Computed values

According to PBEsol, MgLu2SiO6 [R-3] has an E_f of -3.18 eV per atom.

According to r2SCAN, ordered Hf0.25Ti0.75N [Pm-3m, cubic] has an E_f of -1.91 eV per atom.

At the PET-OMat-S (machine-learned potential) level, Co6TiZr2Sc3 [Cmmm, orthorhombic] shows an E_f of -0.36 eV per atom.

According to BLYP, YLuO4 [Cm, monoclinic] has a calculated energy band gap of 3.39 eV.

According to PBEsol, IrRbCs2H6 [Fm-3m, cubic] has a G_Hill of 13.41 GPa, a Hill Young's modulus E_H of 33.98 GPa, a single-crystal elastic constant C11 of 41.63 GPa, a single-crystal elastic constant C12 of 15.59 GPa, a single-crystal elastic constant C44 of 13.68 GPa and a Poisson's ratio from the Hill-averaged bulk and shear moduli of 0.267.

At the PET-MAD-S 1.6 (machine-learned potential) level, SrCaHgP2 [Cmc21] shows a G_Hill of 28.34 GPa, a Hill Young's modulus E_H of 71.24 GPa, a Poisson's ratio from the Hill-averaged bulk and shear moduli of 0.257, a longitudinal acoustic velocity (polycrystalline average) of 4.067 km/s, a polycrystalline shear wave velocity of 2.327 km/s and an elastic Debye temperature θ_D of 264.1 K.

According to PBEsol, In3Pd2 [P-3m1, trigonal] (-2.4% isotropic strain within the (0001) plane) (remark: doubtful: the k-mesh, or the interpolation on it, may be too coarse; without LO-TO splitting) has an ω_max(Γ) of 196 cm^-1.

At the LDA level, SnIrHfLi [F-43m, cubic] shows a single-crystal elastic constant C44 of 122.0 GPa, a Poisson's ratio from the Hill-averaged bulk and shear moduli of 0.288, a longitudinal acoustic velocity (polycrystalline average) of 4.792 km/s, a polycrystalline shear wave velocity of 2.616 km/s and an elastic Debye temperature θ_D of 345.1 K.

At the v2-sregTM level, Ga3AlSb4 [P-43m] shows a calculated direct band gap of 0.633 eV.

At the PET-MAD-S 1.6+D3(BJ) (machine-learned potential) level, ordered GaTe0.25S0.75 [P3m1, trigonal] (-0.75% isotropic strain within the (0001) plane) shows a lowest zone-center optical phonon frequency (negative if imaginary) of 22.14 cm^-1.

At the PBEsol level, Ni2CuPt3Nb6 [C2/m, monoclinic] (pressure: 10 GPa) shows an average volume per atom of 14.4 Å³/atom.

At the PBEsol level, PdScAs [F-43m, cubic] (remark: doubtful) shows an average high-frequency dielectric constant of 18.77, an average lattice thermal conductivity at 300 K of 12.26 W/mK, a direction-averaged lattice contribution to the thermal conductivity at 300 K with every element isotopically pure of 12.54 W/mK and a polarization-averaged long-wavelength refractive index of 4.332.